Task: estimate the HSE06 ΔSCF on r2SCAN+rVV10 geometries result for a Cl atom (bonded to Cl) of intact adsorbed Cl2 on bare AlN (101̄0) substrate (1.08 nm⁻² coverage) (remark: not checked against measurements; at best metastable, as a reacted form is lower).
Answer: ΔBE(Cl 2p3/2) vs. Cl bonded to Cl in Cl₂(g) -5.62 eV

Task: estimate the HSE06 result for W on Zn's site with added H near the interface of amorphous Al2O3 on amorphous InGaZn4O7 (6.9 Å into the amorphous InGaZn4O7 from interface 1) (remark: one site in one model; the glass itself may hold the carrier; not checked against measurements).
Answer: trap energy ET − EV for the +5/+4 transition, with respect to the a-InGaZn₄O₇ valence band 2.46 eV

Q: What does PBEsol on HSE06 geometries give for a pair made of Mg substituting for Zr and a vacancy on the O sublattice in m-zirconia (charge -1, spin 1/2, on the O site with 3 Zr at a mean 2.09 Å, about C1 symmetry, nucleus: Zr with 6 O at 2.04 to 2.26 Å, with the most spin) (remark: hardly checked against measurements for such a metal; much of the isotropic part may be the PAW potential's error; the isotropic part is numerically unsure by about 3 MHz; the orbital term is left out, and may be large; the isotropic part lacks core polarization)?
A: The a_iso(⁹¹Zr) is -100 MHz.

Task: estimate the DD-r2SCAN result for a pair made of Ga substituting for Hf and Y substituting for Zr in ordered Hf₀.₅Zr₀.₅O₂ in Pc (ordered alloy, lowest-energy configuration for each charge state) (remark: not checked against measurements).
Answer: relaxation volume of the defect with charge 0 8.3 Å3, formation energy sensitivity to equibiaxial tensile strain in the (001) plane for the defect with charge 0, ∂E_form/∂ε -119 meV/% and strain derivative of the defect formation energy under uniaxial tension along [100], charge state 0 12 meV/%

Task: estimate the r2SCAN result for BP (F-43m) with a substitutional germanium concentration of 1.3×10²¹ cm⁻³ (3.12% of the boron sublattice) (periodic dopants in charge state q = 0, undoped lattice parameters from r2SCAN, w/o SOC) (remark: the same calculation in HSE06 missed its lab check).
Answer: electron effective mass from the plasma frequency (undoped host, rigid bands, same n) 0.414 m₀ and bare plasma energy for the same number of electrons in the rigid bands of the undoped host 2.11 eV

Task: estimate the ωB97M-V//ωB97X-D3(BJ) result for the gas-phase dissociation CrO2(NMe2)2⁻ → CrO(NMe2)2 + O⁻ (remark: not checked against measurements; the double hybrid and the other functionals disagree).
Answer: reaction energy for dissociation at 0 K 5.33 eV

Task: estimate the r2SCAN+rVV10//rev-vdW-DF2 result for CH₃C-covered Ir(100) (1.19 nm² surface supercell) (remark: at best metastable in rev-vdW-DF2; a forced packing, past saturation).
Answer: average formation energy per adsorbate with respect to CH₄ and H₂ gases, 11.8 adsorbates/nm² 2.01 eV

Task: estimate the DD-RSH-CAM result for K substituting for Al in ordered Ga₀.₁₂₅Al₀.₈₇₅N in Cm (ordered alloy, Wyckoff position 2a, coordinated by 4 N at an average distance of 1.90 Å) (remark: a lower state may be missing; a further charge may be stable).
Answer: lowest stable net charge -2 e

Q: What does r2SCAN give for an In atom (bonded to 6 O at 2.11 to 2.44 Å) in amorphous In-Zn-O with In:Zn = 1:5 (quenched sample no. 5, free of defects) (remark: such values missed their lab check, which had only other elements; a learned potential made the glass)?
A: The ¹¹⁵In C_Q is 117 MHz and the electric field gradient asymmetry parameter is 0.20.

Task: estimate the B3LYP-D4/C-PCM result for the intermediate in the aqueous oxidation of the Si-H bond of Si(OSiH3)(SiH3)2-H (a cluster model of silicon's native oxide) by H2O2 with NH3 (3 further explicit waters, etchant at 1 mol/L, its parts already together, multistep oxidation; at this point: adduct).
Answer: silicon–hydrogen separation along the bond to the leaving group 1.495 Å

Task: estimate the r2SCAN result for As substituting for Si at the Σ9 (221)[1-10] symmetric tilt grain boundary in diamond-cubic Si (Si-site substitution at 1.6 Å from the boundary plane, charge 0, 1.33 nm² per solute atom) (remark: not checked against measurements; a carrier is delocalized, so it depends on the cell's size).
Answer: segregation energy relative to a substitutional site in bulk Si (negative = favorable segregation) 0.00 eV

Task: estimate the HSE06 on r2SCAN geometries result for GeTe (germanium telluride) in R3m (polar rhombohedral structure, in compression along [10-10], other stresses relaxed) (remark: not checked against measurements; a rough estimate, from a coarse k-mesh; the functionals may not fail in the same way; in r2SCAN an instability sets in before the peak).
Answer: estimated ideal compressive strength σc (stress at the r2SCAN peak strain) 8.32 GPa

Task: estimate the HSE06 result for a pair made of Ti substituting for Hf and Zr substituting for Hf in monoclinic hafnium oxide in P2₁/c (charge -1, spin 1/2, about C1 symmetry, nucleus: Ti with 7 O at 2.03 to 2.32 Å, part of the defect and with the most spin) (remark: transition-metal guests' couplings missed their lab check; much of the isotropic part may be the PAW potential's error; the orbital term is left out, and may be large).
Answer: smallest-magnitude principal value of the ⁴⁷Ti hyperfine tensor 15.8 MHz, principal value of A(⁴⁷Ti) with the second-largest magnitude 37.1 MHz, principal titanium-47 hyperfine parameter of greatest magnitude 77.6 MHz and core spin-polarisation contribution to the ⁴⁷Ti Fermi contact term 61.5 MHz

Task: estimate the r2SCAN result for vacancy-mediated migration of Re in Ni₂Al₃ in P3̄m1 (on the Ni sublattice, in a pair with one Ni vacancy).
Answer: Bader charge of Re in the lowest-energy configuration -3.93 e, magnetic moment of Re in the lowest-energy state 0 Bohr magnetons, relaxation volume in the lowest-energy state 5.0 Å3, nearest rhenium-aluminum separation in the lowest-energy state 2.51 Å and nearest rhenium-nickel separation in the lowest-energy state 2.84 Å

Q: What does LAK on r2SCAN geometries give for a Ga atom (neighbours O at 1.78, 1.82 and 1.85 Å; H at 1.66 Å; nearest metal Zn at 2.75 Å; 1.66 Å from the defect) at an O vacancy holding one H (charge +1; as H on metal; the missing O was bonded to 2 Ga and 1 Zn; nearest metals Ga at 1.8 Å, Ga at 1.9 Å, Zn at 2.6 Å, Zn at 2.9 Å and Ga at 3.3 Å) in amorphous Ga-Zn-O with Ga:Zn = 1:1 (remark: such values missed their lab check; a learned potential made the glass; the sign means little, as η is near 1)?
A: The C_Q (e²qQ/h) of ⁷¹Ga is 15.7 MHz and the electric field gradient asymmetry parameter is 0.93.

Task: estimate the harmonic transition-state theory on optB88-vdW//rev-vdW-DF2 result for the reaction HI* → H* + I* on Al/Cu-terminated η2-CuAl(001) (axes b < c < a) (remark: the same calculation in rev-vdW-DF2 missed its lab check on barriers; the saddle is mainly another motion than the bond's breaking).
Answer: decadic logarithm of the forward rate coefficient in s⁻¹ at 200 °C 11.9, decadic logarithm of the forward rate coefficient in s⁻¹ at 300 °C 12.0, decadic logarithm of the forward rate coefficient in s⁻¹ at 400 °C 12.1, 300 °C reverse rate constant per site at unit coverages, log10(k/s⁻¹) -3.5 and log10 of the reactive sticking probability at 300 °C -0.1

Q: What does transition-state theory on HSE06-D3(BJ)//r2SCAN+rVV10 give for the reaction O-Ti(C5H5)(NMe2)2* + H2O → O-Ti(C5H5)(NMe2)(OH)* + HNMe2 (co-reactant's ligand exchange; following O-H* + TiCp(NMe2)3 → O-Ti(C5H5)(NMe2)2* + HNMe2; the grafted Ti is bonded to one O of the surface) on α-cristobalite SiO₂(101) surface with 4.9 single silanol groups/nm² (1.63 nm² surface cell) (remark: r2SCAN+rVV10 missed its lab check on barriers; a higher saddle may lie on the way; a lower path may exist)?
A: The log10 of the pseudo-first-order rate constant (s⁻¹) for reaction of a free site with the gas at 1 Torr and 100 °C is -1.3, the log10 of the pseudo-first-order rate constant (s⁻¹) for reaction of a free site with the gas at 1 Torr and 200 °C is -0.6, the log10 of the pseudo-first-order rate constant (s⁻¹) for reaction of a free site with the gas at 1 Torr and 300 °C is -0.2, the log10 of the pseudo-first-order rate constant (s⁻¹) for reaction of a free site with the gas at 1 Torr and 400 °C is 0.2, the log10 of the first-order rate constant in s⁻¹ for barrier crossing from the adsorbed state at 100 °C is 0.5 and the log10 of the first-order rate constant in s⁻¹ for barrier crossing from the adsorbed state at 200 °C is 3.1.

Task: estimate the HSE06 result for Fe at an interstitial site in monoclinic gallium oxide (defect charge +3, spin magnetic moment 5 μB).
Answer: distance between Fe and its 2 nearest O neighbours 1.85 Å, Fe–O distance (3rd nearest O atom) 1.94 Å, separation between iron and its 4th closest neighboring oxygen atom 2.08 Å and 5th to 6th shortest Fe–O interatomic distance 2.28 Å

Task: estimate the PBEsol result for Ag at an interstitial site in α-quartz germanium dioxide in P3₁21 (in the most stable geometry along its diffusion pathway) (remark: not checked against measurements).
Answer: lowest eigenvalue of the elastic dipole tensor in charge state +1, with the Fermi level at the VBM (positive for lattice expansion) 1.2 eV, elastic dipole tensor, middle principal component, q = +1, EF at VBM, positive if the defect expands the lattice 3.7 eV and P_max(q = +1, EF = E_VBM), largest eigenvalue of the elastic dipole tensor (positive = expansion) 7.1 eV

Task: estimate the r2SCAN on HSE06 geometries result for Hf on Y's site next to interstitial H in cubic Y2O3 in Ia-3 (charge +1, spin 1/2, on the Y site with 6 O at a mean 2.28 Å, about C1 symmetry, nucleus: O with 4 Y at 2.24 to 2.32 Å and 1 H at 2.55 Å, 2.55 Å from the atom with the most spin) (remark: this charge is never the stable one).
Answer: ¹⁷O CQ -1.09 MHz and Voronoi atomic spin population ρ 0.046 electrons

Q: What does DD-PBE0 on HSE06 geometries give for Pt substituting for Si in zinc blende Si₀.₅Ge₀.₅ in F4̄3m (an ordered alloy, charge +1, spin 1/2, about C3v symmetry, nucleus: Ge with 4 Si at 2.40 Å, 6.01 Å from the atom with the most spin, mean of 3 alike) (remark: sensitive to the k-mesh)?
A: The Voronoi atomic spin population ρ is 0.026 electrons.

Task: estimate the PBEsol on rescaled r2SCAN geometries result for P at an interstitial site in HfN (hafnium nitride) in Fm3̄m (lowest-energy site, kick-out configuration with P on the N site, P coordinated by 1 N, host N displaced from lattice sites, P from PH₃ releasing H₂) (remark: not checked against measurements; the small cell strains the interstitial, raising its energy).
Answer: E_sol (no ZPE) 6.29 eV and heat of solution with the ZPE correction calculated in r2SCAN 6.15 eV

Task: estimate the RPBE//rev-vdW-DF2 result for the dissociation of adsorbed CH₃OH into adsorbed CH₃O and H on Mo(110) at an EtCp precoverage of 2.3 nm⁻² (1.75 nm² surface supercell).
Answer: reverse reaction barrier with respect to separately adsorbed products 1.50 eV and ETS relative to the gas-phase reactant 0.91 eV

Task: estimate the r2SCAN result for a pair made of Sn substituting for In and a vacancy on the In sublattice in c-indium oxide (In sites with 6 O ligands, mean bond length 2.18 Å, and 6 O ligands, mean bond length 2.19 Å, net spin moment 1 μB when the charge is -1 and 0 μB when it is -2, metastable geometry at charge -2) (remark: one charge is never the lowest (negative U)).
Answer: ΔQ (-1/-2) 1.80 amu^½ Å and maximum displacement of any atom between the q = -1 and q = -2 geometries 0.09 Å